DFT results

DFT (PBE) predicts that half-Heusler CoMnSb(110) (F$\bar{4}$3m, no. 216) (8.2 Å film) has a mean distance to the nearest neighbour of 2.451 Å, a distance between the film's outermost nuclei of 6.537 Å and a shortest distance between two atoms of 2.318 Å. DFT (PBEsol) predicts that Fe$_5$Mn(100) (C2/m, no. 12) (6.8 Å film) has a mean distance to the nearest neighbour of 2.338 Å, a distance between the film's outermost nuclei of 5.524 Å and a shortest distance between two atoms of 2.307 Å. DFT (PBEsol) gives a thin (11$\bar{2}$0)-oriented layer of BaSi$_2$ (barium disilicide) (about 10 Å thick, with Sc for the outermost Ba) a mean distance to the nearest neighbour of 2.682 Å, a height between the outermost atoms of 8.418 Å and a distance from a replaced site to the nearest atom of the rest of the film of 3.166 Å. DFT (PBE) gives the (110) surface plane of LaAlGe (lanthanum aluminum germanide) (I4$_1$md, no. 109) (6.2 Å film) a mean distance to the nearest neighbour of 2.696 Å, a distance between the film's outermost nuclei of 4.477 Å and a shortest distance between two atoms of 2.473 Å. r2SCAN+D3(BJ) predicts that a nanosheet of LaI$_3$ (lanthanum iodide) (R$\bar{3}$, no. 148) (1 layer) has a mean distance to the nearest neighbour of 3.176 Å, a height between the outermost atoms of 3.635 Å and a lattice constant a of 7.995 Å. DFT (PBEsol) predicts that MoSi$_6$Ti$_2$(001) (C222, no. 21) (19.4 Å film) has a mean distance to the nearest neighbour of 2.538 Å, a distance between the film's outermost nuclei of 17.37 Å and a shortest distance between two atoms of 2.521 Å. DFT (PBEsol) predicts that BGaN$_2$(11$\bar{2}$0) (R3m, no. 160) (4.3 Å film) has a mean distance to the nearest neighbour of 1.587 Å, a distance between the film's outermost nuclei of 3.218 Å and a shortest distance between two atoms of 1.447 Å. DFT (PBEsol) predicts that a thin (110)-oriented layer of CuSe (copper(II) selenide) (about 8 Å thick, with Te for the outermost Se) has a mean distance to the nearest neighbour of 2.391 Å, a height between the outermost atoms of 6.151 Å and a distance from a replaced site to the nearest atom of the rest of the film of 2.517 Å.